DFT results

According to DFT (PBEsol), a neutral vacancy on the Zn sublattice in SrZn2F6 (C2/m) (36-atom supercell) has a largest atomic spin magnetic moment of 0.224 μ_B.

At the DFT (LDA) level, TaCu2Al (P4/mmm) (remark: doubtful: it includes the strain energy of another functional's geometry) shows a heat of formation of -0.11 eV/atom.

At the rMGGAC level, InB4Sb5 (Cm) shows an average DOS within approximately ±0.4 eV of the Fermi level of 0.068 states/eV per atom.

At the rVV10 level, ThNAt (P4/nmm) (remark: without LO-TO splitting) shows a highest phonon wavenumber at q = 0 (without LO–TO splitting) of 529 cm^-1.

At the DFT (r2SCAN) level, MoPtNi4 (F-43m) shows an average DOS within approximately ±0.4 eV of the Fermi level of 0.960 states/eV per atom.

At the hybrid DFT (HSE06) level, a neutral Ta vacancy (9-fold site) in Ta3Cu2 (I4/mmm) (25-atom cell) shows an average DOS within approximately ±0.4 eV of the Fermi level of 0.496 states/eV per atom.

According to OFR2, Sn2AsTe (R-3m) (remark: doubtful: it includes the strain energy of another functional's geometry) has a heat of formation of -0.14 eV/atom.

According to r²SCAN+SOC, MgYCu2 (Fm-3m) has an average DOS within approximately ±0.4 eV of the Fermi level of 0.624 states/eV per atom.